| Formula | Case | Theory | Remark | Shortest Ir–Ir bond length [Å] | Largest bonded Ir–Ir distance [Å] | r(Ir_surf–Ge_ads) [Å] |
|---|---|---|---|---|---|---|
| bare Ir(111) | surface Ir atom (bonded to 9 Ir, and to Ge of the adsorbate; 0.1 Å above the adsorbate-free surface's top heavy atom) beside the adsorbed product of the step GeH4 → GeH3* + H*, coverage 0.98 per nm² | r2SCAN+rVV10 | the product may have lower forms | 2.71 | 2.74 | 2.47 |